Within DFT-PBEsol, platinum dialuminide (PtAl2) (I4/mmm) is found to have a density of states N(E) averaged over approximately EF ± 0.2 eV of 0.236 states/eV per atom, a Fermi-surface average of vF of 9.625 10⁵ m/s, a Voigt–Reuss–Hill shear modulus of 45.02 GPa, a Young's modulus E in the Hill approximation of 123.3 GPa, an elastic modulus C11 of 178.5 GPa and an elastic modulus C12 of 171.2 GPa. Within CHGNet 0.3.0 (machine-learned potential), FeMn2CSn (P4/mmm) (-1.5% [100] uniaxial strain) is found to have a strain energy per atom of 1.273 meV/atom and an axial stress under uniaxial loading (tensile positive) of -2.268 GPa. In2GaSb3 (Imm2) was studied in PET-OMat-S (machine-learned potential), where its Voigt–Reuss–Hill shear modulus equals 19.37 GPa, its Young's modulus E in the Hill approximation equals 49.58 GPa, its νH equals 0.280, its empirical Vickers hardness estimate equals 2.924 GPa, its longitudinal sound speed in the polycrystalline material equals 3.437 km s⁻¹ and its transverse elastic wave velocity in the polycrystal equals 1.899 km s⁻¹. Within SevenNet-l3i5 (machine-learned potential), InGa3Al2N6 (Pm) (ε = +2% along [010], all other strain components zero) is found to have a strain energy per atom of 4.624 meV/atom and an axial stress under uniaxial loading (tensile positive) of 6.006 GPa.